DFT results

compound & space group & system & theory & remark & result \\
\hline
elementary step CCHCHCHC(C)CHC* → CCHC(C)CHCHCC* + H* on CO-covered Ru(0001) with 3.9 preadsorbed CO per nm² & - & 1.02 nm² cell & r2SCAN+rVV10//rev-vdW-DF2 & the same calculation in rev-vdW-DF2 missed its lab check on clean surfaces' barriers; the barrier may be too high, as the path starts above the reactants' lowest state & reaction barrier measured from the adsorbed reactant 1.61 eV; activation barrier for the back reaction starting from separately adsorbed products 1.10 eV; ΔΔE_TS (covered − clean, each vs. gas phase) 0.27 eV \\
alpha-quartz SiO$_2$ & P3$_2$21 & F–H complex ($\mathrm{F_{i}}$–$\mathrm{H_{i}}$), charge 0 & r2SCAN & such values missed their lab check & initial-state chemical shift of the oxygen 1s binding energy for one atom 3.5 Å from the centre of the defect, referenced to the perfect lattice -0.16 eV; initial-state chemical shift of the oxygen 1s binding energy for one atom 3.8 Å from the centre of the defect, referenced to the perfect lattice 0.43 eV; initial-state chemical shift of the oxygen 1s binding energy for one atom 4.2 Å from the centre of the defect, referenced to the perfect lattice 0.10 eV; initial-state chemical shift of the oxygen 1s binding energy for one atom 4.3 Å from the centre of the defect, referenced to the perfect lattice -0.31 eV; initial-state chemical shift of the oxygen 1s binding energy for one atom 4.5 Å from the centre of the defect, referenced to the perfect lattice -0.25 eV; initial-state chemical shift of the oxygen 1s binding energy for one atom 4.6 Å from the centre of the defect, referenced to the perfect lattice -0.14 eV \\
BCl/Co(0001) adsorption system & - & - & RPBE//rev-vdW-DF2 & the same calculation in rev-vdW-DF2 missed its lab check & ΔE$_f$ (vs. BH$_3$(g), HCl(g), H$_2$(g)) -1.61 eV \\
Mg + S system (two neutral atoms in free space) & - & lowest electronic state found, head-on collision, by centre-of-mass energy & scalar-relativistic LDA & not checked against measurements & distance of closest approach at 1 eV 1.625 angstrom; distance of closest approach at 3 eV 1.546 angstrom; distance of closest approach at 10 eV 1.375 angstrom; distance of closest approach at 30 eV 1.122 angstrom; distance of closest approach at 100 eV 0.819 angstrom; distance of closest approach at 300 eV 0.599 angstrom \\
P42/nmc tetragonal ZrO$_2$, Lu on 6.25% of cation sites, compensating O vacancies on 1.56% of O sites & - & clamped to the polar phase's (111) plane at 0% biaxial strain, in its own lowest orientation, one quasi-random Zr30Lu2O63 cell & PBEsol & the same calculation in r2SCAN+rVV10 missed its lab check & average low-frequency dielectric constant at constant strain 43.3; static ε^S$_{33}$ in the film frame, fourfold axis at ~55° to the film normal 41.5; lowest principal static κ at fixed strain 21.7; median principal value of the static relative permittivity tensor, constant strain 53.9; maximum principal static dielectric constant, strain-clamped 54.4 \\
Ti & P63/mmc & basal ⟨a⟩ edge dislocation, Burgers vector 1/3⟨11-20⟩, line along ⟨1-100⟩, glide plane (0001), dipole array with cores 25 Å apart & PBEsol & not checked against measurements; includes a splitting whose width the cell sets & E$_{core}$ (r$_c$ = b) 0.267 eV/Å \\
gas-phase reaction WOCl4(OH2) → WOCl4 + H2O & - & - & ωB97M(2)//PBE0-D3(BJ) & this method missed its lab check & ΔH$_{diss}$(298 K) of the bond 61.7 kJ/mol \\
ZnInGaO$_4$ & R3m & indium vacancies, ordered model, charge -3, no free-carrier scattering, 1e20 defects/cm³, averaged over directions & r2SCAN + T-matrix and Boltzmann transport & this method missed its lab check on dopants that give free carriers; the defect's scattering is probably a little low; the real, disordered material conducts heat much less well; a lower structure may have been missed; this charge state may not be the stable one & lattice thermal conductivity κ$_L$ at 200 K 24.6 W m⁻¹ K⁻¹; lattice thermal conductivity κ$_L$ at 400 K 12.7 W m⁻¹ K⁻¹; lattice thermal conductivity κ$_L$ at 600 K 8.80 W m⁻¹ K⁻¹ \\